Computed values

ZrNbPd12Sb2 (I4/mmm, no. 139) by vdW-DF-cx (remark: doubtful: it includes the strain energy of another functional's geometry) -> ΔHf -0.47 eV/atom
HfMo2Si3C6 (P3m1, no. 156) by HSE06 (remark: doubtful: it includes the strain energy of another functional's geometry) -> ΔHf 0.18 eV/atom
Nb3P4 (Immm, no. 71) by HSE06 -> ΔHf -0.34 eV/atom
Pd2Se3 (R-3m, no. 166) by PET-OMat-S (machine-learned potential) (remark: doubtful: it includes the strain energy of another functional's geometry) -> ΔHf -0.25 eV/atom
LuBiO4 (P21/c, no. 14) by PBEsol -> ΔHf -2.05 eV/atom
C28H24N2O4S4 (P-1) by r2SCAN+rVV10 -> ΔHf -0.17 eV/atom
Zr3NbIn2C2 (P3m1) by N12 -> ΔHf -0.70 eV/atom
Y4SnPTe2 (Imma, no. 74), C2/m ordering, 62% unlike pairs by HSE06 (remark: doubtful: it includes the strain energy of another functional's geometry) -> ΔHf -1.44 eV/atom
SrSn4Se4S (Immm) by HSE06 -> ΔHf -0.75 eV/atom
LaSnO2Br (I4mm, no. 107) by PBEsol -> ΔHf -2.39 eV/atom
In4Te2SeS (R3m, no. 160) by HSE06+D3(BJ) -> ΔHf -0.48 eV/atom
Ag2B2S2TeSe (C2, no. 5) by rev-vdW-DF2 -> ΔHf -0.16 eV/atom
Sr2TiBiO6 (R-3, no. 148) by r2SCAN -> ΔHf -2.67 eV/atom
MgZnLa2Sn2 (Immm) by PBEsol -> ΔHf -0.59 eV/atom
Zr5TaSi4 (P4/m, no. 83) by r2SCAN -> ΔHf -0.90 eV/atom
BaSrAu2S2F2 (P4mm, no. 99) by PBEsol -> ΔHf -1.92 eV/atom